Computed values

## Zn2V2O7 (111) (C2/m) with a LiNbO3 (11-20) (R3c) overlayer
r2SCAN+rVV10 results
interface separation energy: 1.48 J/m2
shortest film–substrate distance: 1.97 angstrom
interface dipole potential step ΔV: -0.03 eV

## GeO2 (100) (P4_2/mnm) with a LuNbO4 (010) (C2/c) overlayer
r2SCAN+rVV10 results
interface separation energy: 0.23 J/m2
shortest film–substrate distance: 2.69 angstrom
interface dipole potential step ΔV: 0.06 eV

## P2/c YTaO4(001) on Cmc21 Zn2PN3(100)
r2SCAN+rVV10 results
interface separation energy: 1.86 J/m2
shortest film–substrate distance: 1.93 angstrom
interface dipole potential step ΔV: 1.27 eV

## SrNbO3 (101) (Pnma) with a W (110) (Im-3m) overlayer
r2SCAN+rVV10 results
interface separation energy: 2.95 J/m2
shortest film–substrate distance: 2.12 angstrom
interfacial contact potential: 2.83 eV

## Na4OI2 (001) (I4/mmm) with a CdCN2 (01-12) (R-3m) overlayer
r2SCAN+rVV10 results
interface separation energy: 0.33 J/m2
shortest film–substrate distance: 2.48 angstrom
interface dipole potential step ΔV: 0.14 eV

## YIr2 (100) (Fd-3m) with an Ir2P (100) (Fm-3m) overlayer
r2SCAN+rVV10 results
interface separation energy: 4.28 J/m2
shortest film–substrate distance: 2.63 angstrom
interfacial contact potential: 1.99 eV

## AlSb (110) (F-43m) with a CuI (11-20) (P6_3mc) overlayer
r2SCAN+rVV10 results
interface separation energy: 0.40 J/m2
shortest film–substrate distance: 2.49 angstrom
interface dipole potential step ΔV: -0.33 eV

## CuZn (110)/Ta2C (01−11)
r2SCAN+rVV10 results
work of interfacial separation per unit area: 3.07 J/m2
work of adhesion Wad (at most 2γ_metal): 3.07 J/m2
contact angle θ: 26 degrees
film–substrate separation: 2.13 angstrom

## NiTe2 (0001) (P-3m1) with a LaMg3 (111) (Fm-3m) overlayer
r2SCAN+rVV10 results
interface separation energy: 1.84 J/m2
shortest film–substrate distance: 2.87 angstrom
interfacial contact potential: -2.35 eV

## BaCu2Se2 (101) (Pnma) with a ZrSi2 (021) (Cmcm) overlayer
r2SCAN+rVV10 results
remark: this method failed a lab check: work of separation
interface separation energy: 1.29 J/m2

## P42/mnm MgF2(101) on Pbcn AlTaO4(001)
r2SCAN+rVV10 results
interface separation energy: 2.15 J/m2
shortest film–substrate distance: 1.89 angstrom
interface dipole potential step ΔV: -0.81 eV

## P6/mmm SrPd5(0001) on Pm-3m ThTe(111)
r2SCAN+rVV10 results
interface separation energy: 4.62 J/m2
shortest film–substrate distance: 2.88 angstrom
interfacial contact potential: 2.27 eV

## I4/m Nb5Te4(100) on C2/c LuNbO4(010)
r2SCAN+rVV10 results
remark: this method failed a lab check: work of separation
interface separation energy: 0.25 J/m2

## Ni (111)/baddeleyite-structured ZrO2 (111)
r2SCAN+rVV10 results
remark: this method failed a lab check: a work of adhesion's change between two substrates
work of interfacial separation per unit area: 1.39 J/m2
work of adhesion Wad (at most 2γ_metal): 1.39 J/m2
contact angle θ: 116 degrees
observed: Ni on ZrO2: work of adhesion 0.9 J/m² (liquid metal)

## ZnSe (110) (F-43m) with a LaBi (100) (Fm-3m) overlayer
r2SCAN+rVV10 results
remark: this method failed a lab check: work of separation
interface separation energy: 0.44 J/m2

## Sb (0001)/brookite-structured TiO2 (110)
r2SCAN+rVV10 results
remark: this method failed a lab check: a work of adhesion's change between two substrates
work of interfacial separation per unit area: 0.34 J/m2
work of adhesion Wad (at most 2γ_metal): 0.34 J/m2
contact angle θ: 83 degrees